DFT results

Task: estimate the CCSD(T)//ωB97X-D3(BJ) result for the gas-phase dissociative ionization e⁻ + WO2Me → W(O)Me + O⁺ + 2 e⁻ (remark: not checked against measurements; a large triples correction).
Answer: thermochemical threshold E_th(0 K) 20.96 eV

Q: What does ωB97M-V//ωB97X-D3(BJ) give for the gas-phase dissociative electron attachment e⁻ + AsH2(NMe2) → AsH2⁻ + NMe2 (remark: not checked against measurements)?
A: The thermochemical threshold E_th(0 K) is 1.06 eV.

Task: estimate the B2GP-PLYP-D3(BJ)//ωB97X-D3(BJ) result for the formation of the GeCl3⁺/NCO⁻ ion pair in electron collisions with free GeCl3(NCO) molecules (remark: not checked against measurements).
Answer: thermochemical threshold E_th(0 K) 8.90 eV

Q: What does PBE0-D3(BJ)//ωB97X-D3(BJ) give for the gas-phase dissociative electron attachment e⁻ + InEt2(hmds) → InEt2 + hmds⁻ (hmds: bis(trimethylsilyl)amido) (remark: not checked against measurements)?
A: The thermochemical threshold E_th(0 K) is 1.07 eV.

Q: What does r²SCAN-D4//ωB97X-D3(BJ) give for the gas-phase dissociative ionization e⁻ + Htfac → tfac⁺ (rearranged) + H + 2 e⁻ (parent molecule: trifluoroacetylacetone (enol), tfac: the neutral radical of the trifluoroacetylacetonato ligand)?
A: The thermochemical threshold E_th(0 K) is 12.94 eV.

Task: estimate the r²SCAN-D4//ωB97X-D3(BJ) result for Br⁻ formation from gaseous SiF2Br by electron-induced ion-pair dissociation, leaving SiF2⁺ (remark: not checked against measurements).
Answer: thermochemical threshold E_th(0 K) 9.43 eV

Q: What does CCSD(T)//ωB97X-D3(BJ) give for neutral loss of AsH3 on electron ionization of gaseous BCl2(AsH3) (products: BCl2⁺ + AsH3 + 2 e⁻) (remark: not checked against measurements)?
A: The thermochemical threshold E_th(0 K) is 7.71 eV.

Q: What does CCSD(T)//ωB97X-D3(BJ) give for the gas-phase dissociative ionization e⁻ + SiCl2(SMe2) → SiCl2 + Me2S⁺ + 2 e⁻ (remark: not checked against measurements)?
A: The thermochemical threshold E_th(0 K) is 9.35 eV.

Task: estimate the ωB97M-V//ωB97X-D3(BJ) result for dissociative electron capture by gaseous RuF(CO)3 to give Ru(CO)3⁻ and atomic fluorine (remark: not checked against measurements; unsure, as CCSD(T) disagrees).
Answer: thermochemical threshold E_th(0 K) 2.79 eV

Task: estimate the CCSD(T)//ωB97X-D3(BJ) result for electron-impact ion-pair formation from gas-phase Si(CF3)F giving rearranged Si(CF3)⁺ and F⁻ (remark: not checked against measurements).
Answer: thermochemical threshold E_th(0 K) 9.49 eV

Task: estimate the ωB97M-V//ωB97X-D3(BJ) result for the gas-phase dissociative electron attachment e⁻ + Ir(MeCp)(chd) → Ir(chd)⁻ + MeCp (chd: 1,3-cyclohexadiene) (remark: not checked against measurements).
Answer: thermochemical threshold E_th(0 K) 4.88 eV

Q: What does r²SCAN-D4//ωB97X-D3(BJ) give for the gas-phase dissociative ionization e⁻ + Ru(chd)(CO)3 → Ru(CO)3⁺ + chd + 2 e⁻ (chd: 1,3-cyclohexadiene) (remark: not checked against measurements)?
A: The thermochemical threshold E_th(0 K) is 10.47 eV.

Q: What does CCSD(T)//ωB97X-D3(BJ) give for the gas-phase dissociative electron attachment e⁻ + ReO3Me → ReO2Me + O⁻ (remark: not checked against measurements)?
A: The thermochemical threshold E_th(0 K) is 5.16 eV.

Q: What does PBE0-D3(BJ)//ωB97X-D3(BJ) give for the gas-phase dissociative electron attachment e⁻ + dioxane → C4H7O2⁻ (SMILES [CH]1COCCO1) + H (parent molecule: 1,4-dioxane) (remark: not checked against measurements)?
A: The thermochemical threshold E_th(0 K) is 3.77 eV.

Task: estimate the PBE0-D3(BJ)//ωB97X-D3(BJ) result for the gas-phase ion-pair formation e⁻ + HfCl2(OtBu) → HfCl2⁻ + OtBu⁺ (rearranged) + e⁻ (remark: not checked against measurements).
Answer: thermochemical threshold E_th(0 K) 9.97 eV

Q: What does B2GP-PLYP-D3(BJ)//ωB97X-D3(BJ) give for the gas-phase dissociative electron attachment e⁻ + GaMe(OtBu) → Ga(OtBu) + CH3⁻ (remark: not checked against measurements)?
A: The thermochemical threshold E_th(0 K) is 0.91 eV.